With r²SCAN, we obtain for CrAl12 (001) in Im-3 (slab thickness = 7.5 Å) a N(E) within ~0.2 eV of EF of 0.360 states/eV per atom and a highest spin moment of any atom of 2.551 Bohr magnetons.

With r²SCAN, we obtain for CoSn4 (001) in I41/acd (slab thickness = 11.5 Å) (remark: doubtful) a N(E) within ~0.2 eV of EF of 0.577 states/eV per atom.

With LDA+U, we obtain for a freestanding sheet of MnSeF in P3m1 (3-layer slab) a N(E) within ~0.2 eV of EF of 0.394 states/eV per atom, a near-EF spin polarization of 60.65 % and a highest spin moment of any atom of 4.302 Bohr magnetons.

With rMS-RPBEl, we obtain for the (110) surface of In6P2As3Sb in P2/m (10.3 Å film) a N(E) within ~0.2 eV of EF of 0.243 states/eV per atom.

Calculations on the (010) surface of Ru2CoNiGe4 in Cm (3.7 Å film) with r²SCAN yield a N(E) within ~0.2 eV of EF of 0.975 states/eV per atom.

With GGA-PBEsol, we obtain for BaFeN3 (010) in C2/m (slab thickness = 6.6 Å) (remark: doubtful) a N(E) within ~0.2 eV of EF of 0.276 states/eV per atom, a near-EF spin polarization of -37.99 % and a highest spin moment of any atom of 0.433 Bohr magnetons.

Calculations on the (100) surface of Ag4TeO5 in I4/m (12.4 Å film) with LDA yield a N(E) within ~0.2 eV of EF of 0.552 states/eV per atom.

With HSE03, we obtain for Zr2NbAu in P4/mmm a N(E) within ~0.2 eV of EF of 0.880 states/eV per atom and a ⟨vF⟩ of 4.359 10⁵ m/s.

Calculations on the (100) surface of SrAg3Ga in I4mm (7.0 Å film) with HISS yield a N(E) within ~0.2 eV of EF of 0.445 states/eV per atom.

Calculations on V5W4Ru (101) in P4/mmm (slab thickness = 8.9 Å) with r2SCAN+D3(BJ)-ATM yield a N(E) within ~0.2 eV of EF of 0.898 states/eV per atom.

With LDA, we obtain for Ca2Cu3 in P-3m1 a N(E) within ~0.2 eV of EF of 0.526 states/eV per atom.

Calculations on CaPd2InGa (100) in P4/nmm (slab thickness = 4.3 Å) with HSE06 yield a N(E) within ~0.2 eV of EF of 0.415 states/eV per atom.

Calculations on L12 NbRh3 (311) (slab thickness = 5.8 Å) with LDA yield a N(E) within ~0.2 eV of EF of 1.088 states/eV per atom.

Calculations on the (10-10) surface of SrPtZn in P-62m (12.5 Å film) with GGA-PBEsol yield a N(E) within ~0.2 eV of EF of 0.302 states/eV per atom.

Calculations on Pt2SnBi in P-6m2 with AM05 yield a N(E) within ~0.2 eV of EF of 0.414 states/eV per atom and a ⟨vF⟩ of 8.383 10⁵ m/s.

Calculations on the (0001) surface of MnIr2Al4 in R-3m (20.1 Å film) with r²SCAN yield a N(E) within ~0.2 eV of EF of 0.341 states/eV per atom, a near-EF spin polarization of -41.18 % and a highest spin moment of any atom of 3.557 Bohr magnetons.